crystal; space group; theory; total magnetic moment per atom [Bohr magnetons per atom]
Co3Fe2F15; P1, triclinic; r2SCAN+U; 0.00
LaMg3; Pm-3m; r2SCAN meta-GGA; 0.00
CoSbSe2S; Pnma, orthorhombic; r2SCAN+rVV10; 0.00
KBePO4; P63; r2SCAN meta-GGA; 0.00
CuFeF6; P42nm, tetragonal; r2SCAN meta-GGA; 0.38
zirconium nickel stannide (ZrNiSn); P63/mmc, hexagonal; r2SCAN meta-GGA; 0.00
Ga2SnBr8; C2/m, monoclinic; optB86b-vdW; 0.00
SrFe2(SeO3)4; P2/m, monoclinic; r2SCAN+U; 0.00
orthorhombic calcium titanium trioxide; -; r2SCAN meta-GGA; 0.00
Na2RaAs2; I4/mmm, tetragonal; HSE06 hybrid DFT; 0.00
TaFeC; P4/nmm, tetragonal; r2SCAN meta-GGA; 0.00
LiMgAs; F-43m, cubic; HSE06 hybrid DFT; 0.00